| formula | space group | system | functional | remark | result |
|---|---|---|---|---|---|
| CH3CH2OH(ads) → CH3CH2O(ads) + H(ads) on the Ru(0001) surface | - | - | optB88-vdW//rev-vdW-DF2 | not checked against measurements | reaction energy for separately adsorbed reactants and products -0.70 eV |
| monoclinic hafnium oxide | P21/c | Cr_Hf center, N↑ − N↓ equivalent to 3 μB at q = -1 and 4 μB at q = -2 | r2SCAN | such values missed their lab check | relaxation energy in charge state -1, from the equilibrium geometry of charge state -2 2.06 eV |
| joint attack of HF and H3O⁺ on Si(OH)3-OZr(OH)3 (a cluster representing zirconium silicate) that breaks the Si–O bond in water | - | 3 more waters included explicitly, 1 mol dm⁻³ etchant with its components already associated, proceeds associatively | ωB97M-V/C-PCM//B3LYP-D4 | this method missed its lab check; the metal has fewer neighbors than in many solids, so may react far more easily than its film; the metal may hold too few waters; forms with a further bridge, which can be much lower, were left out | Gibbs free energy barrier at 25 °C (largest rise from the reactants or any preceding minimum) 42.4 kJ/mol; common logarithm of the transition-state theory (TST) rate per bond per second with 1 molar pre-associated etchant at 25 °C 5.4 |
| clean Cu(100) | - | ordered monolayer of the alkyne C6H10 (R-C≡CH → RCC* + ½ H2, R = butyl) | BEEF-vdW on rev-vdW-DF2 geometries | not checked against measurements; a small difference, which magnifies errors | differential reaction energy per molecule from 3.94 to 4.51 molecules/nm² (negative = favorable) -1.1 eV; differential reaction energy per molecule from 4.51 to 5.26 molecules/nm² (negative = favorable) -0.5 eV |
| tBuNH2 adsorbed on bare Mo(110) | - | coverage 0.89 per nm², intact | r2SCAN+rVV10 | this method missed its lab check | adsorption energy (negative if bound) -1.49 eV |
| Si(NH2)3-OSiH3 + HF2⁻ reaction in water (Si–O cleavage, silicon oxynitride cluster model) | - | 3 extra explicit H2O, [etchant] = 1 M, associative alternative to the lowest pathway found | LC-ωPBE-D3(BJ)/SMD//B3LYP-D4 | this method missed its lab check | Gibbs free energy barrier at 25 °C (largest rise from the reactants or any preceding minimum) 90.0 kJ/mol |
| lutetium monosilicide | Cmcm | substitutional Si on the Lu sublattice paired with a single Lu vacancy | r2SCAN | not checked against measurements; its lowest form is 2 × Lu vacancy plus Si interstitial; a lower path may exist | migration volume along b 5.6 Å³; harmonic transition state theory (hTST) attempt frequency for jumps along b 20 THz; magnitude of the imaginary frequency at the saddle point along b 2.1 THz |
| bulk Co | P63/mmc | etch reaction Co(s) + 2 Htfac(g) → Co(tfac)2(g) + H2(g) (tfac = trifluoroacetylacetonate) | r2SCAN+rVV10 | another spin state is close in energy | energy of the overall reaction per atom removed 0.25 eV |
| tin-doped Hf0.5Zr0.5O2 in the polar Pca2_1 phase, Sn on 18.8% of cation sites | - | unstressed, one Hf13Zr13Sn6O64 SQS, uniform polarization inversion, SA-type oxygen displacement across the cation planes, Pbcm structure on the path | HSE06 on r2SCAN+rVV10 geometries | - | computed electronic band gap (at the transition state) 4.90 eV |
| H_i near the a-SiO2/a-InGaZnO4 interface | - | z = 1.9 Å into a-InGaZnO4 (z = 0 at interface 2), nearest bonded atoms 1 O at q = +1 and 1 O at q = -1 | HSE06 | one site in one model; one charge is only metastable; the glass itself may hold the carrier; the H stays a proton, with its electrons on the stack's own atoms; this method missed its lab check; includes rebonding | offset ΔQ of the potential energy minima in the configuration coordinate diagram, +1/-1 16.8 amu^½ Å |
| electron-impact fragmentation of AlCl2(NH2) gas into the positive ion AlCl2⁺ and the negative ion NH2⁻ | - | - | PBE0-D3(BJ)//ωB97X-D3(BJ) | not checked against measurements | thermochemical onset at 0 K 11.77 eV |
| amorphous SiOCN with 11 at.% H (Si40O40N18C10H14 model) | - | one NH3 molecule, at the minimum-energy site of one simulation cell, centre 2.4 Å from the closest atom of the guest-free glass, closest contact H···O = 2.04 Å | rev-vdW-DF2 on r2SCAN+rVV10 geometries | not checked against measurements; the glass is a bond-switching model | incorporation energy E_inc (free-gas reference, negative means bound) -0.77 eV |
| AlN(0001), with three F for every four top Al atoms | - | etch step *AlF2 + HCl(g) → *AlF2-Cl + H (on 1 N) (HCl splitting its H-Cl bond), 1.00 nm² supercell | r2SCAN+rVV10 | not checked against measurements; other bonds change too; the polar slab has an unscreened field; the product isn't quite the equation's | E(product) − E(separated reactants) -0.81 eV |
| an extra Ru atom in amorphous sp²-bonded BN | - | mean over cells' lowest sites | r2SCAN+rVV10 on r2SCAN geometries | not checked against measurements; the glass is a bond-switching model | charge-state transition level (+/0) referenced to the VBM 0.90 eV; acceptor ionization energy (0/−) 1.67 eV |
| rock salt titanium nitride | Fm-3m | diffusion of the As_N-V_N complex, path: the lowest for long-range travel | RPBE | a rival form or path lies close; not checked against measurements | ΔV_m (> 0 if the migration barrier rises under compression) 7.1 Å³; dE_m/dε for in-plane biaxial strain, (001) plane (ε > 0 in tension, min. over orientations) -254 meV/%; strain derivative of the migration barrier for biaxial strain in the (001) plane (tensile positive), maximum over orientations -144 meV/%; lowest (signed) strain coefficient of the migration energy among orientations, under uniaxial tension along [100] -103 meV/%; max. dE_m/dε over orientations (uniaxial stress ∥ [100], tensile ε > 0) -14 meV/% |
| α-cristobalite SiO2(101) with 4.9 single Si-OH groups per nm² | - | reaction O-H* + O-BCl2* → (O)2BCl* + HCl (later ligand exchange; following O-H* + BCl3 → O-BCl2* + HCl; the grafted B is bonded to one O of the surface), 1.63 nm² supercell | RPBE//r2SCAN+rVV10 | not checked against measurements | reaction energy to the separated products 0.19 eV; reaction energy ΔE before by-product desorption, products adsorbed 0.20 eV; E_des of the gaseous product -0.01 eV |
| reaction Rh(hfac)(CO)2* → Rh(hfac)(CO)* + CO* on Rh(111) | - | hfac: hexafluoroacetylacetonate | harmonic transition-state theory on r2SCAN+rVV10//rev-vdW-DF2 | the same calculation in rev-vdW-DF2 missed its lab check on barriers; the slab's lower magnetic state isn't used | decadic logarithm of the forward rate coefficient in s⁻¹ at 200 °C 8.9; decadic logarithm of the forward rate coefficient in s⁻¹ at 300 °C 9.7; decadic logarithm of the forward rate coefficient in s⁻¹ at 400 °C 10.3; log10 of the backward rate constant in site⁻¹ s⁻¹ at 300 °C and unit coverages 11.0; log10 of the reactive uptake coefficient per gas-surface collision at T = 300 °C 0.0 |
| 2H-MoSe2 (space group P63/mmc) with Br replacing 1.56% of the Se atoms (5.0×10²⁰ cm⁻³) | - | bulk layered structure, periodically repeated neutral impurities, r2SCAN+rVV10 lattice of the pure host, spin-orbit coupling not included | r2SCAN on r2SCAN+rVV10 geometries | the same calculation in HSE06 missed its lab check | cc component of the optical mass tensor for undoped host bands rigidly filled to the same electron density 0.609 m_e; Drude effective mass transverse to the c axis of the dopant-free host with the same number of electrons in rigid bands 0.703 m_e |
| amorphous form of InGaZnO4 | - | Zn atom (bonded to 4 O; 3.07 Å from the defect) at an O vacancy holding two H (charge 0; as two H on metals; the missing O was bonded to 2 Ga and 1 Zn; nearest metals Ga at 1.7 Å, Ga at 1.9 Å, Zn at 2.0 Å, Zn at 3.8 Å and In at 3.9 Å) | r2SCAN | not checked against measurements; a learned potential made the glass; with the core hole its sign may differ | Zn 1s BE shift (initial state only) vs. mean Zn BE of the defect-free film 0.22 eV; initial-state Zn 1s core-level shift (CLS) from the same atom's binding energy in the pristine structure 0.07 eV |
| zinc blende indium arsenide | - | Hf_In center, charge state +1, free-carrier scattering neglected | r2SCAN + T-matrix and Boltzmann transport | this method missed its lab check on dopants that give free carriers; the defect's scattering is probably a little low; the host's gap nearly or wholly closes in this functional | defect density required to reduce the lattice thermal conductivity by 10% at 300 K 1.8e+19 cm^-3; defect density required to reduce the lattice thermal conductivity by 50% at 300 K 2.6e+20 cm^-3 |
| gaseous MnF3⁺ | - | quartet, cation of: manganese trifluoride | ωB97X-D3(BJ) | - | harmonic frequency 1 of 6 (lowest to highest) 88 cm-1; harmonic frequency 2 of 6 (lowest to highest) 200 cm-1; harmonic frequency 3 of 6 (lowest to highest) 201 cm-1; harmonic frequency 4 of 6 (lowest to highest) 792 cm-1; harmonic frequency 5 of 6 (lowest to highest) 913 cm-1; harmonic frequency 6 of 6 (lowest to highest) 915 cm-1 |
| polar orthorhombic (Pca21) ZrO2 with Mo on 6.25% of the cation sites and compensating vacancies on 3.12% of the cation sites | - | stress-free, one quasi-random Zr29Mo2O64 cell, uniform polarization reversal through the tetragonal structure | LDA | the same calculation in r2SCAN+rVV10 missed its lab check; real films switch at far lower fields | forward intrinsic coercive field (maximum-slope estimate from the switching path) 11.4 MV/cm; intrinsic coercive field from the maximum slope of the switching path, backward 9.0 MV/cm |
| ordered Ge0.25Si0.75 | P-4m2 | Pd_Ge center, ordered alloy | r2SCAN with HSE06 band edges | such peaks were too low in GaN; this method missed its lab check on levels | peak photon energy emitted if electron capture by the +1 charge state is radiative 0.54 eV |
| TiCl4(ads) on clean Ir(111) | - | molecularly adsorbed at 0.98 per nm² | rev-vdW-DF2 | the same calculation in r2SCAN+rVV10 missed its lab check | adsorption energy (negative if bound) -1.91 eV |
| indium gallium oxide (amorphous, 2 In per 1 Ga) | - | O atom (bonded to 3 In and 1 Ga; 2.74 Å from the defect) at interstitial H (charge -1; as H on metal; nearest metals In at 1.8 Å, In at 2.2 Å, In at 2.5 Å, In at 3.0 Å and In at 3.2 Å) | HSE06 on r2SCAN geometries | such values missed their lab check; a learned potential made the glass; usually not the lowest form at this charge; includes a lasting rearrangement of the glass | oxygen-17 quadrupolar coupling C_Q 2.17 MHz |
| (100)-oriented Si0.5Ge0.5 with every surface dimer passivated as Si–OH and Ge–H, on alternate sides of the dimer row | - | etch step (*Ge)2(*GeH)Si(OH) + HF(g) → (*Ge)2(*GeH)SiF + H2O(g) (HF replacing OH), at the silicon atom that originally has one 1.66 Å Si-O bond and 2.39, 2.39 and 2.46 Å Si-Ge bonds, losing the 1.66 Å bond, 1.22 nm² per cell | rev-vdW-DF2//r2SCAN+rVV10 | r2SCAN+rVV10 missed its lab check on barriers; one random arrangement of the alloy | E(TS) − E(adsorbed reactants) 1.04 eV; energy of the transition state with respect to the infinitely separated reactants 0.38 eV; ΔE‡_rev (adsorbed products → TS) 1.19 eV |
| CdSe | F-43m | slip by 1/2[1-10] on (111), in the glide set | HSE06 on r2SCAN geometries | not checked against measurements; the cell has little or no gap | unstable SFE with out-of-plane relaxation only 1941 mJ/m² |
| HfF4 in amorphous form | - | reaction Hf* + 4 F* + 4 Al(CH3)3(g) → Hf vacancy + Hf(CH3)4(g) + 4 AlF(CH3)2(g) at a top Hf atom (originally bonded to 6 F), 1.39 nm² supercell | ωB97M-V//r2SCAN+rVV10 | r2SCAN+rVV10 missed its lab check on which materials etch; one site of one small amorphous model | energy of the overall reaction per atom removed 4.17 eV |
| clean W(110) | - | reaction [C2H3O2]* + Mo(NtBu)2(NMe2)2 → NMe2* + [C2H3O2]Mo(NtBu)2(NMe2)* (Mo(NtBu)2(NMe2)2 = bis(tert-butylimido)bis(dimethylamido)molybdenum) at a full inhibitor layer of acetic acid (bound by AcOH → C2H3O2* + ½ H2; 7.4 per nm²), surface cell area 1.48 nm² | optB88-vdW//r2SCAN+rVV10 | not checked against measurements; from a constrained structure, not a true saddle | energy of the transition state with respect to the separated reactants 6.27 eV; E_TS − E_IS, with the adsorbed state as initial state (IS) 7.16 eV |
| gaseous Pt(SiH3)2(acac)2 | - | acac: acetylacetonate | ωB97X-D3(BJ) | - | total dipole moment 3.32 D |
| FeB-type YNi | Pnma | r2SCAN structure, axes b < c < a | PBEsol | - | ballistic conductance per unit area across the (001) plane 0.377 ×10¹⁵ S/m²; ballistic conductance per unit area across the (100) plane 0.516 ×10¹⁵ S/m²; ballistic conductance per unit area across the (010) plane 0.563 ×10¹⁵ S/m²; ballistic conductance per unit area across the (110) plane 0.575 ×10¹⁵ S/m²; ballistic conductance per unit area across the (101) plane 0.444 ×10¹⁵ S/m²; ballistic conductance per unit area across the (011) plane 0.502 ×10¹⁵ S/m² |
| pentatitanium trisilicide | P63/mcm | zinc diffusion via vacancies, Ti-site substitutional–vacancy pair, vacancy also on the Ti site | RPBE on r2SCAN geometries | not checked against measurements; activation energies built on it missed their lab check | diffusion barrier along [001] 2.37 eV; upper-bound activation energy for migration in three dimensions 2.68 eV |